HfSiO4 in I41/amd, F on O's site next to Si on Hf's site / HSE06 hybrid DFT (remark: shallow levels aren't counted) / maximum stable defect charge q 2 e
β-Si3N4 in P63/m, P on Si's site next to a vacancy of Si / HSE06 hybrid DFT (remark: the host may rearrange around P_Si–v_Si(+1); P_Si–v_Si can rearrange into a lower defect; shallow levels aren't counted) / maximum stable defect charge q 1 e
IGZO in P2/m, No. 10, Li–F defect pair (Li_Zn–F_i), an ordered alloy / HSE06 hybrid DFT (remark: Li_Zn–F_i(+2) can rearrange into a lower defect; Li_Zn–F_i can rearrange into a lower defect; shallow levels aren't counted) / maximum stable defect charge q 2 e
wurtzite ZnO in P63mc, S on O's site / HSE06 hybrid DFT (remark: the host may rearrange around S_O(+2); shallow levels aren't counted) / maximum stable defect charge q 2 e